DFT results

When Au2 Ge1 Te3 (Imm2) is calculated with r2SCAN, the V/N is 30.5 Å^3/atom.
When ordered Hf0.25Ti0.75NBr (Pm) is calculated with rVV10, the bulk modulus B_0 is 55 GPa.